Computed values

| compound | system | theory | remark | result |
|---|---|---|---|---|
| amorphous-phase InGaZnO4 | Zn atom (bonded to 4 O; 3.31 Å from the defect) at interstitial H (charge +1; as a hydroxyl; nearest metals Ga at 2.3 Å, Ga at 2.4 Å, Zn at 2.6 Å, Zn at 2.6 Å and Ga at 2.9 Å) | LAK on r2SCAN geometries | such values missed their lab check; a learned potential made the glass | C_Q (e²qQ/h) of ⁶⁷Zn -13.5 MHz |
| α-cristobalite SiO2(101) with 4.9 single silanols per nm² | etch step (*CH2)2(*O)SiF + HCl(g) → (*CH2)(*O)SiClF + *CH3 (HCl breaking the Si-C back bond; CH2 in place of two of the site's O neighbours), 1.63 nm² cell | transition-state theory on rev-vdW-DF2//r2SCAN+rVV10 | r2SCAN+rVV10 missed its lab check on barriers | log10 of the reaction rate per free site (s⁻¹) from the gas at 1 Torr and 25 °C -24.3; log10 of the reaction rate per free site (s⁻¹) from the gas at 1 Torr and 250 °C -12.9; log10 of the reaction rate per free site (s⁻¹) from the gas at 1 Torr and 600 °C -6.8; base-10 logarithm of the forward rate constant in s⁻¹ at 25 °C, with the adsorbed state as the initial state -21.9; base-10 logarithm of the forward rate constant in s⁻¹ at 250 °C, with the adsorbed state as the initial state -7.4; base-10 logarithm of the forward rate constant in s⁻¹ at 600 °C, with the adsorbed state as the initial state 0.3 |